MgZrAu₂ in P4/mmm, tetragonal by r2SCAN meta-GGA → colour CIELAB (L*) 77, colour CIELAB (a*) -1, colour CIELAB (b*) 7, colour CIELAB (C*) 7
Mg₂PtZn in I4̄m2, tetragonal by r2SCAN meta-GGA → colour CIELAB (L*) 83, colour CIELAB (a*) 0.00, colour CIELAB (b*) 6, colour CIELAB (C*) 6
HfTi2Rh in P4/mmm by r2SCAN meta-GGA → colour CIELAB (L*) 80, colour CIELAB (a*) 0.00, colour CIELAB (b*) 8, colour CIELAB (C*) 8
BaCaCuSb2 in Cmc21 by r²SCAN+rVV10 → colour CIELAB (L*) 62, colour CIELAB (a*) 1, colour CIELAB (b*) -3, colour CIELAB (C*) 3
Sc₂TiRh₃ in P4/mmm, tetragonal by r2SCAN meta-GGA → colour CIELAB (L*) 70, colour CIELAB (a*) 8, colour CIELAB (b*) 0.00, colour CIELAB (C*) 8
La₂Pt₃Al₄Ge in P4̄m2, tetragonal by r2SCAN meta-GGA → colour CIELAB (L*) 77, colour CIELAB (a*) 4, colour CIELAB (b*) 1, colour CIELAB (C*) 4
η′-Cu₆Sn₅ by r2SCAN meta-GGA → colour CIELAB (L*) 91, colour CIELAB (a*) -2, colour CIELAB (b*) 4, colour CIELAB (C*) 5
Au₃Ge₂ in Cmcm, orthorhombic by r2SCAN meta-GGA → colour CIELAB (L*) 89, colour CIELAB (a*) 0.00, colour CIELAB (b*) 2, colour CIELAB (C*) 2
RbK₂Te₃ in Cmcm, orthorhombic by r²SCAN+rVV10 → colour CIELAB (L*) 61, colour CIELAB (a*) 5, colour CIELAB (b*) 22, colour CIELAB (C*) 23
Sc₉Mg₅Ni₄ in P4/mmm, tetragonal by r2SCAN meta-GGA → colour CIELAB (L*) 76, colour CIELAB (a*) -1, colour CIELAB (b*) -2, colour CIELAB (C*) 2
ScV₂Al₂₀ in Fd3̄m, cubic by r2SCAN meta-GGA → colour CIELAB (L*) 84, colour CIELAB (a*) 1, colour CIELAB (b*) 0.00, colour CIELAB (C*) 1
FeCuP6 in C2/m by r2SCAN meta-GGA → colour CIELAB (L*) 73, colour CIELAB (a*) 1, colour CIELAB (b*) -1, colour CIELAB (C*) 2
PdI2Br in Pmmn by r²SCAN+rVV10 → colour CIELAB (L*) 73, colour CIELAB (a*) 5, colour CIELAB (b*) 11, colour CIELAB (C*) 12
IrPd₂Bi₄ in C2/m, monoclinic by r2SCAN meta-GGA → colour CIELAB (L*) 83, colour CIELAB (a*) 1, colour CIELAB (b*) 5, colour CIELAB (C*) 5
ScNi₄B in P6/mmm, hexagonal by r2SCAN meta-GGA → colour CIELAB (L*) 84, colour CIELAB (a*) -1, colour CIELAB (b*) 4, colour CIELAB (C*) 4
Ca₂Ir₂Sn in Immm, orthorhombic by r2SCAN meta-GGA → colour CIELAB (L*) 73, colour CIELAB (a*) 5, colour CIELAB (b*) 3, colour CIELAB (C*) 6
Zr6VGa2 in P-62m by r2SCAN meta-GGA → colour CIELAB (L*) 79, colour CIELAB (a*) 1, colour CIELAB (b*) 5, colour CIELAB (C*) 5
Cu3Zn2Ga in Cmmm by r2SCAN meta-GGA → colour CIELAB (L*) 80, colour CIELAB (a*) 2, colour CIELAB (b*) -2, colour CIELAB (C*) 2
Hf₄Ag₃Au in P4mm, tetragonal by r2SCAN meta-GGA → colour CIELAB (L*) 77, colour CIELAB (a*) 0.00, colour CIELAB (b*) -4, colour CIELAB (C*) 4
Y₈GaSe₄S₃ in R3̄m, rhombohedral by r2SCAN meta-GGA → colour CIELAB (L*) 65, colour CIELAB (a*) 5, colour CIELAB (b*) 16, colour CIELAB (C*) 17
Ca₂Pt₃Ge₄ in Cmce, orthorhombic by r2SCAN meta-GGA → colour CIELAB (L*) 80, colour CIELAB (a*) -1, colour CIELAB (b*) 5, colour CIELAB (C*) 5
BaCa₄Zn in P4/mmm, tetragonal by r2SCAN meta-GGA → colour CIELAB (L*) 84, colour CIELAB (a*) 0.00, colour CIELAB (b*) 11, colour CIELAB (C*) 11
Sc₂Mg₂Tc in I4/mmm, tetragonal by r2SCAN meta-GGA → colour CIELAB (L*) 79, colour CIELAB (a*) 1, colour CIELAB (b*) 3, colour CIELAB (C*) 3
SrCuZnGa in R3m, rhombohedral by r2SCAN meta-GGA → colour CIELAB (L*) 74, colour CIELAB (a*) 0.00, colour CIELAB (b*) 0.00, colour CIELAB (C*) 0.00